Computed values

According to r2SCAN+rVV10 with the gap of HSE06, with independent particles, Pb10Hf3Sn7O30 (space group R3) has an extinction coefficient k of the film at 193 nm of 1.19 and a film refractive index at 193 nm of 2.21. At the r2SCAN with the gap of HSE06, with independent particles level, GdYO2Te (space group I4mm) shows an extinction coefficient k of the film at 193 nm of 2.00 and a film refractive index at 193 nm of 2.06. At the r2SCAN, with independent particles level, TiWRe2 (space group Fm-3m) shows an extinction coefficient k of the film at 193 nm of 3.43, a film refractive index at 193 nm of 1.33 and a film thickness required to reach an optical density of 3 at 193 nm of 31 nm. At the r2SCAN+rVV10 with the gap of HSE06, with independent particles level, chalcopyrite silver aluminum selenide (space group I-42d) shows an extinction coefficient k of the film at 193 nm of 1.55 and a film refractive index at 193 nm of 2.40.